formula; symmetry; functional; result
Sc2YRb3Te6; C2/m, #12; r²SCAN+rVV10; "Rb 4p electron count per atom (filled states) 6.0; normalized first moment of the occupied Rb 4p projected density of states about the VBM -11.48 eV; Y 4d electron count per atom (filled states) 1.8; Sc 3d electron count per atom (filled states) 1.6; Te 5s electron count per atom (filled states) 1.8; normalized first moment of the occupied Te 5s projected density of states about the VBM -10.28 eV"
TcNiO2; C2/m, #12; r²SCAN+U; ΔHf -1.12 eV atom⁻¹
Pd3Ti2Sb; C2/m, #12; r²SCAN; N(EF) with SOC 0.76 per eV per atom
Ba6PN2I3; C2/m, #12; r²SCAN+rVV10; "Bader volume averaged over Ba sites 28.7 Å^3; Bader volume averaged over P sites 41.1 Å^3; Bader volume averaged over N sites 22.9 Å^3; Bader volume averaged over I sites 49.2 Å^3"
ZnCaSi; P6_3/mmc, #194; r²SCAN; "distance between the nearest zinc and silicon atoms 2.40 Å; distance between the nearest calcium and silicon atoms 3.19 Å; distance between the nearest calcium and zinc atoms 3.21 Å"
ZrFe4Zn8; I4/mmm; r²SCAN; "perceptual lightness L* 78; redness (a*) 0.00; colour coordinate b* -1; CIELAB chroma 1"
GaZnRh2; P4/mmm, #123; r²SCAN; resistivity × MFP, worst axis 13.0 ×10⁻¹⁶ Ω m²
CdZn2AsI3; Pm; r²SCAN + SOC; "energy separation of the spin-split valence bands 0.00 meV; coefficient α of the SOC-induced valence-band spin splitting 0.17 eV Å; spin splitting of the conduction band 0.00 meV; conduction-band spin-splitting coefficient α 0.27 eV Å"
Sr2Ir5B4; Fmmm; r²SCAN; density of states at the Fermi energy 0.37 per eV per atom
Sr2Au6Zn3; R-3c; r²SCAN; "Au 5d electron count per atom (filled states) 9.8; EF-referenced center of mass of the occupied Au 5d partial DOS -4.71 eV; Zn 3d electron count per atom (filled states) 10; EF-referenced center of mass of the occupied Zn 3d partial DOS -7.71 eV"
BaSr2CrO5; I4/mcm; r²SCAN+U; B0 87 GPa
Ga2ZnHf6; P-62m, #189; r²SCAN; "optical absorption per unit volume of a small spherical particle in water between 400 and 700 nm 18 μm²/μm³; optical absorption per unit volume of a small spherical particle in water between 700 and 1350 nm 5.3 μm²/μm³"
IrCrTi2; Fm-3m, #225; r²SCAN; "absolute local spin moment on Ti including SOC 0.41 μ_B; absolute local spin moment on Cr including SOC 1.66 μ_B; net μ_spin (SOC) 0.84 μB per formula unit"
Cu2Sb2Se5; C2/m, #12; r²SCAN+rVV10; "Bader volume averaged over Cu sites 14.1 Å^3; Bader volume averaged over Sb sites 24.5 Å^3; Bader volume averaged over Se sites 28.7 Å^3"
C7H14N4O3; P-1, #2; r²SCAN+rVV10; theoretical VBM–CBM gap 3.47 eV
NiTa2Te7; C2/m, #12; r²SCAN+rVV10; cell volume per atom 26.9 Å³/atom